First-principles data

## amorphous oxide with a metal composition of In:Ga:Zn = 2:3:1, O atom (bonded to 2 In, 1 Ga and 1 Zn; 3.06 Å from the defect) at an O vacancy with one H 2.9 Å away (charge -1; as H on metal; the missing O was bonded to 2 In and 2 Ga; the metals nearest to the vacant site are Zn at 0.9 Å, In at 2.2 Å, In at 2.4 Å, Ga at 2.6 Å and Zn at 3.4 Å)
r²SCAN results
remark: not checked against measurements; a learned potential made the glass; metals trap two of the electrons, and in HSE06 such forms are almost never as stable as charge +1; without the cell's charged background, about 0.2 eV higher per unit of positive charge; with the core hole its sign may differ
initial-state O 1s binding-energy shift (relative to its element's mean in the defect-free film): 0.31 eV
initial-state O 1s binding-energy shift (relative to the same atom without the defect): 0.41 eV

## the reactant complex of the gas-phase oxidative addition Ir(hfac)(CO) + CH3OH → IrH(CH3O)(hfac)(CO), singlet; hfac: hexafluoroacetylacetonate
r2SCAN-D4//ωB97X-D3(BJ) results
remark: not checked against measurements
enthalpy at 298 K relative to the separated reactants: -157.7 kJ/mol

## amorphous In-Zn oxide (In:Zn = 1:2), Zn atom (bonded to 4 O at 1.93 to 2.10 Å), defect-free, quenched sample 6
r2SCAN with semicore states results
remark: such values missed their lab check; a learned potential made the glass; the sign means little, as η is near 1
quadrupole coupling C_Q of ⁶⁷Zn: 17.2 MHz

## low quartz (SiO2), defect pair of substitutional Hf on the Si site and substitutional N on the O site (HfSi–NO), most stable geometry for each charge state
HSE06 results
remark: the supercell may bias an open shell's anisotropy; not checked against measurements
slope of the formation energy with tensile biaxial strain in the (001) plane (charge +1, Fermi level at the valence band top): -43 meV/%
slope of the formation energy with tensile strain under uniaxial stress along [100] (charge +1, Fermi level at the valence band top, minimum over orientations): -102 meV/%
slope of the formation energy with tensile strain under uniaxial stress along [100] (charge +1, Fermi level at the valence band top, maximum over orientations): 73 meV/%

## clean Al(111), ordered monolayer of the phosphonic acid C12H27O3P (R-PO(OH)2 → RPO3H* + ½ H2, R = dodecyl), Γ = 3.63 molecules nm⁻², 1/cell
BEEF-vdW on rev-vdW-DF2 geometries results
remark: this kind of calculation missed its lab check; such changes were mostly too negative; a thicker slab binds a little more weakly
change in work function on coating: -1.63 eV

## reaction RhCp(CO)2* + O* → Rh(CO)2* + cyclo[CH(O)CHCHCHCH]* on Rh(100)
harmonic transition-state theory on rev-vdW-DF2 results
remark: this method missed its lab check on barriers; an adsorbate's ring lies on the surface, and has nearly left its metal; the path's real top is probably higher; only an estimate, as no saddle converged
log10 of the forward rate constant in s⁻¹ (200 °C, per site at unit coverages): 0.2
log10 of the forward rate constant in s⁻¹ (300 °C, per site at unit coverages): 2.3
log10 of the forward rate constant in s⁻¹ (400 °C, per site at unit coverages): 3.8

## tungsten carbide WC in P-6m2, #187, vacancy-assisted Pd migration, C-site substitutional–vacancy pair, vacancy also on the C site
PBEsol on r2SCAN geometries results
remark: not checked against measurements; the host rearranges differently round the pair and the lone vacancy
solute-vacancy binding energy (positive if they attract): 0.76 eV

## β-Si3N4(0001) (6.0 NH2/nm², 6.0 NH/nm²), N atom (in a molecule with no bond to the surface; bonded to C and Ta) of intact adsorbed Ta(NtBu)(NEt2)3, adsorbed at a surface density of 0.67 × 10¹⁴ per cm²
r2SCAN+rVV10 results
bond length N-C: 1.44 Å
bond length N-Ta: 1.79 Å
height above the adsorbate-free surface's top heavy atom: 3.7 Å

## [Hf(OH)4(H2O)2](aq) + C5H9NO4 ⇌ [Hf(C5H7NO4)(OH)2(H2O)2](aq) + 2 H2O, ligand, in any protonation state: L-glutamate
r2SCAN-D4/SMD//B3LYP-D4 with 12 explicit outer waters results
remark: not checked against measurements, and ωB97M-V/SMD's mean absolute error on binding constants is 2.5 log units
log10 of the equilibrium constant at 25 °C: 5.2

## stibnite Sb2S3 in Pnma, interstitial C
DD-RSH-CAM results
remark: a lower state may be missing; a further charge may be stable; this method missed its lab check
highest stable charge: 4 e
lowest stable charge: -2 e

## gaseous Ru(CO)2(N2), name: dicarbonyl(dinitrogen)ruthenium
G0W0@ωB97X-D3(BJ)//ωB97X-D3(BJ) results
remark: not checked against measurements
binding energy of occupied level 1 (counted from the highest, with levels of like energy grouped): 7.1 eV
binding energy of occupied level 2 (counted from the highest, with levels of like energy grouped): 8.4 eV
binding energy of occupied level 3 (counted from the highest, with levels of like energy grouped): 9.6 eV
binding energy of occupied level 4 (counted from the highest, with levels of like energy grouped): 14.6 eV
binding energy of occupied level 5 (counted from the highest, with levels of like energy grouped): 15.0 eV
binding energy of occupied level 6 (counted from the highest, with levels of like energy grouped): 15.4 eV

## isolated Ir adatom on Pt(111) under 1.5% biaxial compressive strain
r2SCAN+rVV10 results
distance to the nearest Pt atom (at the easiest hop's saddle): 2.44 Å
height above the clean surface's outermost atom (at the easiest hop's saddle): 1.84 Å
Bader charge (at the easiest hop's saddle): 0.15 e
magnitude of its Hirshfeld spin moment (at the easiest hop's saddle): 1.58 μB

## amorphous oxide with a metal composition of In:Ga:Zn = 3:1:1, O atom (bonded to 1 In, 2 Ga and 1 Zn; 2.80 Å from the defect) at an O vacancy (charge 0; the missing O was bonded to 2 In, 1 Ga and 1 Zn; nearest metals Ga at 1.4 Å, In at 2.0 Å, In at 2.2 Å, Zn at 2.6 Å and Ga at 3.2 Å)
r²SCAN results
remark: such values missed their lab check; a learned potential made the glass; it may ionize in a larger cell
quadrupole coupling C_Q of ¹⁷O: -3.97 MHz
field-gradient asymmetry η: 0.80

## 3C-SiC (space group F-43m) doped with 1.5×10²¹ cm⁻³ Mn occupying 3.12% of the Si sites, neutral dopants in a periodic supercell, undoped r2SCAN lattice parameters, without SOC
TASK on r2SCAN geometries results
remark: not checked against measurements; one dopant per cell can't show mixed charge states
number of free carriers per dopant in the host's bands: 0.00

## adsorbed CH3CH(CH3)OH on Mo(110) with preadsorbed CH2CHCH2 at 2.7 per nm², 1.12 nm² surface supercell
r2SCAN+rVV10//rev-vdW-DF2 results
remark: the same calculation in rev-vdW-DF2 missed its lab check on clean surfaces
adsorption energy (negative if bound): -0.83 eV
change in adsorption energy from the clean surface (positive if weaker): 0.36 eV

## clean Cu(111), N atom (bonded to 2 C and Si, and to Cu of the surface) of intact adsorbed SiH2(NEt2)2, adsorbed at a surface density of 0.67 × 10¹⁴ per cm²
r2SCAN+rVV10 results
shortest bond length N-C: 1.48 Å
longest bond length N-C: 1.49 Å
bond length N-Si: 1.79 Å
bond length N-Cu (to the surface): 2.24 Å
height above the adsorbate-free surface's top heavy atom: 2.4 Å

## C-type Y2O3, defect pair of substitutional Ca on the Y site and substitutional F on the O site (CaY–FO), charge -1, spin 1/2, on the Y site with 6 O at a mean 2.28 Å, about C1 symmetry, nucleus: Ca with 5 O at 2.27 to 2.38 Å and 1 F at 2.30 Å, part of the defect, 4.24 Å from the atom with the most spin
HSE06 results
remark: the isotropic part lacks core polarization
principal ⁴³Ca hyperfine value (smallest in size): -1.78 MHz
principal ⁴³Ca hyperfine value (middle in size): -1.80 MHz
principal ⁴³Ca hyperfine value (largest in size): -2.06 MHz

## diffusion of the pair of substitutional O and a vacancy on N sites along the (10-12) twin boundary in WC-type TaN
GGA-PBEsol results
remark: not checked against measurements; not relaxed in its magnetic state
segregation energy from the same defect in bulk TaN (negative if bound): -2.88 eV

## one Li atom on free-standing pristine monolayer 1H-WSe2, at 2% biaxial tension
rev-vdW-DF2 on r2SCAN+rVV10 geometries results
remark: the same calculation in r2SCAN+rVV10 missed its lab check
binding energy (at its deepest site, against the free atom, positive if bound): 1.32 eV
energy relative to the free atom (at the transition state for passing through): 1.47 eV

## slab model of the orthorhombic Pca21 Hf0.5Zr0.5O2 (100) surface (free-standing, 6 cation layers), polarization along c, layer-ordered Hf/Zr, 1×2 surface cell, clean faces, 2 Sc on Hf sites and 1 O vacancy per 51 Å², dopants in the second cation layer on the side whose vacuum level was lower in the undoped film
LDA on r2SCAN+rVV10 geometries results
remark: not checked against measurements; the doped film is only metastable
solution energy (taking up bixbyite Sc2O3 and giving off monoclinic HfO2): 0.409 eV per Sc
change on doping in the vacuum-level step (face with the higher vacuum level before doping minus face with the lower vacuum level before doping): 0.19 eV

## C in Fd-3m, #227, S dopant at an C lattice site, 1/2⟨110⟩{001} Lomer edge dislocation,, Burgers vector 1/2⟨110⟩, line along ⟨110⟩, glide plane (001), core structure: 5/7 ring, one defect per 10.1 Å of line
HSE06 on r2SCAN geometries results
remark: not checked against measurements; the crystal between the cell's cores is strongly sheared
transition level above the bulk valence band (+1/0, in the bulk): 3.65 eV
transition level above the bulk valence band (0/-1, in the bulk): 5.23 eV

## amorphous oxide with a metal composition of In:Ga:Zn = 2:1:3, O atom (of a hydroxyl; neighbours Zn at 1.94 Å (which has 4 O), Zn at 2.08 Å (4 O); H at 0.971 Å; 0.97 Å from the defect) at an O vacancy holding two H (charge +2; as one H on metal and a hydroxyl; the missing O was bonded to 4 In; nearest metals In at 2.2 Å, In at 2.2 Å, In at 2.5 Å, Zn at 3.0 Å and In at 3.1 Å)
r²SCAN results
remark: such values missed their lab check; a learned potential made the glass; includes a lasting rearrangement of the glass
quadrupole coupling C_Q of ¹⁷O: -6.39 MHz
field-gradient asymmetry η: 0.26

## bare amorphous Al2O3 substrate, surface Al atom (bonded to 5 O; 2.5 Å below the adsorbate-free surface's top heavy atom) beside reacted InMe3 (split into C2H6In (on O) and CH3 (on Al)), adsorbed at a surface density of 0.90 × 10¹⁴ per cm²
r2SCAN ΔSCF on r2SCAN+rVV10 geometries results
remark: its lab check passed, but had no case like this; one small patch, and a learned potential made the glass; other products may be lower
core-level Al 2p3/2 binding-energy shift (relative to the substrate's own line): 0.53 eV
initial-state part of the Al 2p3/2 shift (relative to the substrate's own line): 0.41 eV
final-state (screening) part of the Al 2p3/2 shift (relative to the substrate's own line): 0.12 eV

## polar orthorhombic ZrO2 (space group 29) with cation-site La at 6.25% and compensating O vacancies on 1.56% of the O sublattice, uniform switching with polar-spacer interchange, (001) film, ε_biax = +1%, one quasirandom Zr30La2O63 cell
r2SCAN+rVV10 results
volume per cation site (at the transition state): 35.17 Å³
computed band gap (at the transition state): 3.98 eV